Calculated properties

Within rev-vdW-DF2//r²SCAN+rVV10, the reaction HfCp(OMe)3 → C8H13HfO3* + H* (by C-H scission; HfCp(OMe)3 = (cyclopentadienyl)trimethoxohafnium) at a full inhibitor layer of (dimethylamino)trimethylsilane (bound by SiMe3(NMe2) → SiC5H14N* + ½ H2; 1.9 per nm²), less one molecule per cell, on pristine Ru(0001) (in-plane cell area 1.57 nm²) (remark: not checked against measurements) is found to have a reaction energy to the adsorbed products, relative to the separated reactants of -2.14 eV.
The reaction PhNMe2 → C8H10N* + H* (by C-H scission; PhNMe2 = N,N-dimethylaniline) on bare Mo(110) (1.12 nm² cell) was studied in RPBE//r²SCAN+rVV10 (remark: not checked against measurements), where its reaction energy to the adsorbed products, relative to the separated reactants equals -1.38 eV.